Calculated properties

[transition-state theory on PBEsol with r2SCAN+rVV10's prefactor] isolated W adatom on Cu(100) with 25% Ni in the top layer (remark: not checked against measurements; probably depends on the cell's size; functionals disagree on its spin; the added element's arrangement is assumed; the prefactor is assumed, and may be tenfold off): exchange rate per path with a surface atom at 25 °C = 85000 s⁻¹, exchange rate per path with a surface atom at 100 °C = 2.9e+06 s⁻¹, exchange rate per path with a surface atom at 250 °C = 1.7e+08 s⁻¹, exchange rate per path with a surface atom at 400 °C = 1.6e+09 s⁻¹